Simulation summary

An O atom (bonded to 2 Ga and 1 Zn; 3.02 Å from the defect) at interstitial H (charge -1; as H on metal; nearest metals Ga at 1.7 Å, Ga at 1.8 Å, Ga at 3.2 Å, Ga at 3.3 Å and Ga at 3.6 Å) in amorphous gallium-zinc oxide (2:1 Ga:Zn) was studied in HSE06 on r²SCAN geometries (remark: such values missed their lab check; a learned potential made the glass; usually not the lowest form at this charge; includes a lasting rearrangement of the glass), where its quadrupole coupling C_Q of ¹⁷O equals 4.90 MHz.
Within r²SCAN+rVV10//rev-vdW-DF2, the bond scission of adsorbed N2H4 that gives NH2NH* and H* on nickel (111) (remark: not checked against measurements) is found to have a reaction energy (each species adsorbed separately) of -0.64 eV.
the gas-phase dissociative ionization e⁻ + SiCl2(OH2) → SiCl2⁺ + H2O + 2 e⁻ was studied in CCSD(T)//ωB97X-D3(BJ) (remark: not checked against measurements), where its thermochemical threshold energy at 0 K equals 10.03 eV.
decomposition of adsorbed CHC to adsorbed CH and adsorbed atomic carbon on Al/Co-terminated CoAl(110) was studied in r²SCAN+rVV10//rev-vdW-DF2 (remark: the same calculation in rev-vdW-DF2 missed its lab check; the slab's lower magnetic state isn't used), where its activation barrier from the adsorbed reactant equals 1.52 eV.
the gas-phase reaction [Ti(SMe)4]2 → 2 Ti(SMe)4 was studied in a collision-limit estimate on r²SCAN-D4//PBE0-D3(BJ) (remark: not checked against measurements), where its log10 of an upper bound on the high-pressure rate constant in s⁻¹ (200 °C) equals 10.4 and its log10 of an upper bound on the high-pressure rate constant in s⁻¹ (300 °C) equals 12.2.
Within r²SCAN+rVV10, the reaction Ti-O + NH3 → Ti-NH2 + H-O of one molecule with one Ti-O bond in TiO2 with an amorphous structure (for one representative 1.82 Å Ti–O bond, attacked Ti coordinated by 5 O, leaving O by 2 Ti, Ti–O–Ti angle 146°) (remark: this method missed its lab check on reaction energies; a learned potential made the glass; other bonds change too; the search is unsure in glasses with a metal; the attacked bond doesn't fully break) is found to have a free energy of reaction (each gas at 1 bar, 25 °C) of 2.00 eV, a free energy of reaction (each gas at 1 bar, 400 °C) of 2.66 eV and a free energy of reaction (each gas at 1 bar, 900 °C) of 3.50 eV.
C penetration into Ta(110) (1.6 C/nm², most stable surface site → most stable subsurface site within the top 2.15 Å) was studied in BEEF-vdW on rescaled rev-vdW-DF2 geometries, where its overall barrier (without zero-point energy) equals 1.35 eV.
Within r²SCAN+rVV10, an unsupported 6-cation-layer Hf0.5Zr0.5O2 (-111) slab cleaved from the monoclinic P21/c phase (Hf and Zr in alternate planes, bare, doped with 1 Si for Hf per 44 Å² cell, dopants in the middle layers) (remark: not checked against measurements) is found to have a mean effective coordination number of Si of 4.0, a mean bond length of Si of 1.672 Å, a mean Bader charge of Si of 3.19 e and a mean change in the bond vectors far from the dopants of 0.08 Å.